Calculated properties

At the GGA-PBEsol level, aluminum substituting for gallium in Hf4AuGaN2 (space group P-6m2, hexagonal) (1 in 4) shows a substitution energy of 0.3 eV.
According to GGA-PBEsol, Y substituting for Sc (site 2 of 2) in Sc6PTe3Se2 (space group C2/m) (1 in 18) has a substitution energy of -0.2 eV.
At the BEEF-vdW level, Ir2AuSi2 (space group I4/mmm) shows a theoretical band gap of 0.0 eV.
At the r²SCAN+SOC level, Ag2CuIn4 (space group C2/m) shows a density of states within about 0.2 eV of the Fermi level of 0.361 states/eV per atom.
According to r²SCAN+rVV10, chromium substituting for palladium in L12 PdCu3 (1 in 8) has a substitution energy of 1.1 eV.
At the HSE06@PBE level, the (100) surface of ordered GaP0.6As0.4 (space group C2, monoclinic) (17.5 Å film) shows a theoretical smallest direct gap of 1.752 eV. Measurements on GaP0.6As0.4 (alloy, F-43m) find a smallest direct gap of 2.16 eV (polycrystal, 1e+17 carriers per cm³, 300 K, electroreflectance).
According to GGA-PBEsol, a (110) slab of IrCoCuAl (about 8 Å thick, with Ni for the outermost Al) has a mean distance to the nearest neighbour of 2.446 Å, a height between the outermost atoms of 6.891 Å and a distance from a replaced site to the nearest atom of the rest of the film of 2.324 Å.
At the GGA-PBEsol level, a (10-10) slab of Sc3IrGa2Al3 (about 12 Å thick (on the ordered crystal's own axes), with In for the outermost Ga) shows a density of states within about 0.2 eV of the Fermi level of 0.760 states/eV per atom.
At the r²SCAN+SOC level, the (100) surface of SrMg6La5 (space group Immm, orthorhombic) (8.3 Å film) (remark: doubtful: it includes the strain energy of another functional's geometry) shows a surface energy of 0.8 J/m².
At the GGA-PBEsol level, YCu3Al2 (space group P6/mmm, hexagonal) shows a density of states within about 0.4 eV of the Fermi level of 0.455 states/eV per atom.
At the r²SCAN+D3(BJ) level, a neutral Cd vacancy (next to 4 Se) in Cd2HgSeTe2 (space group P3m1) (36-atom cell) (remark: doubtful: the moment doesn't fit the electron count, so bands are partly filled on this k-mesh) shows a net spin moment of the cell of 0.973 μB and a largest spin moment on one atom of 0.127 μB.
At the HSE06 level, Ge substituting for As in Ta4C2SbAs (space group P-6m2) (1 in 4) shows a density of states within about 0.4 eV of the Fermi level of 0.301 states/eV per atom.
At the r²SCAN level, the (100) surface of FeIrPt6 (space group I4/mmm) (3.9 Å film) shows a net moment of 0.5 μB per atom.
At the r²SCAN level, Ti4Mo4C3N5 (space group P3m1, trigonal) shows an energy of formation of -0.8 eV per atom.
At the r²SCAN+D3(BJ) level, an atomically thin sheet of Sn2ZnO3 (space group Pmn21, orthorhombic) (2 layers) shows an electron affinity of 3.2 eV.
At the GGA-PBEsol level, the (11-20) surface of Ra2AsI (space group R-3m, rhombohedral) (4.9 Å film) shows a surface energy of 0.4 J/m².